Simulation summary

According to r²SCAN, HfCoNiSi2 (Cccm) (+2.4% biaxial strain in the (001) plane, other dimensions held) has an average nearest-neighbor distance ⟨d_NN⟩ of 2.386 Å, a shortest Ni–neighbor distance in the first coordination shell of 2.283 Å and a longest center-to-vertex distance in the Ni coordination polyhedron of 2.283 Å. At the PBEsol level, Bi2CuO6 (C2, monoclinic) shows a V/N of 13.0 Å^3/atom. At the r²SCAN level, Sn3Pb4S6Se (Cm, monoclinic) shows a calculated electronic band gap of 0.37 eV. At the mTASK level, CeRbS2 (R-3m, rhombohedral) (+4.5% shear deformation between [11-20] and [0001]) shows a net magnetization of 0.25 μB/atom. According to r²SCAN, MnTe2 (Pnnm) (remark: doubtful: it includes the strain energy of another functional's geometry) has a ΔE_f of -0.17 eV per atom. In the lab, MnTe2 (Pa-3) shows a formation enthalpy of -30 kcal/mol (298 K). According to r2SCAN-L, Al2Pd4Mg3 (P-3m1, trigonal) has a ΔE_f of -0.68 eV per atom. According to r2SCAN+D3(BJ), tantalum(IV) sulfide (TaS2) (R-3m, rhombohedral) (uniaxial [0001] strain of -1%) has a N(E) within ~0.2 eV of E_F of 0.510 states/eV per atom, an E_strain of 0.392 meV per atom and a stress along the uniaxial loading direction (positive for tension) of -0.558 GPa. According to PBEsol+DMFT, Al2Co2RuFeTi2 (P-4m2, tetragonal) has a largest long-lived d-shell local moment in the paramagnetic state of 0.072 μ_B and a max. d-shell μ_inst of 1.618 μ_B. According to PBEsol, cesium hexafluoroplatinate(IV) (Cs2PtF6) (P-3m1, trigonal) (remark: doubtful) has an orientationally averaged effective hole mass (harmonic average) of 7.258 m0. According to r²SCAN, Zn4Hg3Te7 (R3m, rhombohedral) (-4.5% biaxial strain parallel to (0001), zero out-of-plane strain) has an E_strain of 45.95 meV per atom and an avg. in-plane stress (+ = tension) of -5.677 GPa. According to PBEsol, PdNiK4S4 (C2/m, monoclinic) (-3.6% (001) biaxial strain) has an E_strain of 12.23 meV per atom and an avg. in-plane stress (+ = tension) of -2.413 GPa. At the PBEsol level, RuTiTa6 (I4/mmm, tetragonal) shows a calculated electronic band gap of 0.00 eV.